Compound; Case; Theory; Remark; Result
AgTaO3 adopting a defect-pyrochlore lattice; at zero stress; HSE06 on r2SCAN+rVV10 geometries; "not checked against measurements; the defect-pyrochlore cell's phonons weren't tested"; relative phase energy E − E(perovskite) 137.4 meV per formula unit
La-substituted polar orthorhombic ZrO2 with La on 6.25% of cation sites and 1.56% of the O sites vacant to compensate it; (111)-oriented film, ε = 0% (biaxial), one Zr30La2O63 special quasirandom structure, monodomain, x1 along the long cell axis, x3 along P referenced to fluorite; LDA; not checked against measurements; "C11 367 GPa; C22 361 GPa; C33 355 GPa; C23 128 GPa; C13 124 GPa; C12 152 GPa"